DFT results

Calculations on CoSi2/Si(001) contact with the sevenfold interface structure and Te dopant atoms on interfacial Si sites (1.69×10¹⁴ per cm²) with HSE06 (remark: a lone dopant may differ; an idealized interface; the same calculation in r2SCAN failed its lab check) yield a shift of the electron barrier (doped less clean) of -0.08 eV.
With r2SCAN, we obtain for interstitial fluorine segregated at the PtSi(001)/Si(001) interface (0.84×10¹⁴ per cm²) (remark: another sort of site lies lower; the Fermi level reaches a band edge; an idealized interface; this method failed its lab check) a shift of the electron barrier (doped less clean) of -0.03 eV.
Calculations on F_i at the CoSi2(001)/Si0.5Ge0.5(001) interface (1.62×10¹⁴ per cm²) with HSE06 (remark: another sort of site lies lower; a lone dopant may differ; an idealized interface; the same calculation in r2SCAN failed its lab check) yield a shift of the electron barrier (doped less clean) of -0.13 eV.
Calculations on Ge_In substitutional defect at the interface between TiN(001) and InP(001) (1.43×10¹⁴ per cm²) with r2SCAN (remark: a nearly equal site gives another shift; the Fermi level reaches a band edge; an idealized interface; this method failed its lab check on Si and Ge) yield a shift of the electron barrier (doped less clean) of -0.01 eV.
With HSE06, we obtain for Mo in place of Ti at the interface of TiSi(010) on Si(110) (1.59×10¹⁴ per cm²) (remark: an idealized interface; the same calculation in r2SCAN failed its lab check) a shift of the electron barrier (doped less clean) of -0.01 eV.
With r2SCAN, we obtain for boron replacing silicon at the interface of TiC(111) with 4H-SiC(000-1) (0.76×10¹⁴ per cm²) (remark: an idealized interface; this method failed its lab check on Si and Ge) a shift of the electron barrier (doped less clean) of 0.17 eV.
With HSE06, we obtain for PdGe(001)/Ge(111) contact with As dopant atoms on interfacial Ge sites (1.2×10¹⁴ per cm²) (remark: a coarse k-mesh; an idealized interface; the same calculation in r2SCAN failed its lab check) a shift of the electron barrier (doped less clean) of 0.11 eV.
With r2SCAN, we obtain for Sb impurity on the Si site at the Al(001)/Si(001) interface (1.69×10¹⁴ per cm²) (remark: a lone dopant may differ; an idealized interface; this method failed its lab check) a shift of the electron barrier (doped less clean) of -0.15 eV.
Calculations on NiGe(010)/Ge(001) contact with Bi dopant atoms on interfacial Ge sites (1.55×10¹⁴ per cm²) with r2SCAN (remark: the Fermi level reaches a band edge; an idealized interface; this method failed its lab check) yield a shift of the electron barrier (doped less clean) of -0.12 eV.
With HSE06, we obtain for S_As at the Ag(110)/GaAs(110) interface (2.2×10¹⁴ per cm²) (remark: a lone dopant may differ; an idealized interface; the same calculation in r2SCAN failed its lab check on Si and Ge) a shift of the electron barrier (doped less clean) of -0.02 eV.
Calculations on H as an interstitial at the interface of NiGe(010) on Ge(001) (1.55×10¹⁴ per cm²) with HSE06 (remark: another sort of site lies lower; a coarse k-mesh; an idealized interface; the same calculation in r2SCAN failed its lab check) yield a shift of the electron barrier (doped less clean) of -0.05 eV.
With r2SCAN, we obtain for Pt_Ti substitutional defect at the Si(110)/C49-TiSi2(021) interface (1.19×10¹⁴ per cm²) (remark: another sort of site lies lower; a nearly equal site gives another shift; an idealized interface; this method failed its lab check) a shift of the electron barrier (doped less clean) of -0.04 eV.